Calculated properties

| formula | space group | theory | remark | calculated energy gap [eV] | experiment |
|---|---|---|---|---|---|
| Ti₂FeNiIr₂Al₂ | P4̄m2 | r²SCAN | - | 0.00 | - |
| Ir₂S₃ | Pbcn | HSE06 | - | 1.78 | - |
| GdTb(PO₄)₂ | I4̄m2 | HSE06 | 4f levels left out | 7.73 | - |
| ordered Y₃CTe₁.₅S₀.₅ | C2/m | HSE06 | - | 0.00 | - |
| Ca2Mg5Si8O22F2 | C2/m | HSE06 | - | 7.06 | - |
| Li₂MgW₂O₈ | P1̄ | HSE06 | - | 5.16 | - |
| C9H14Br5Cu2N | P-1 | HSE06 | - | 1.97 | - |
| MoO₃ | P1̄ | HSE06 | - | 2.91 | MoO3 (Pnma): band gap 2.9 eV |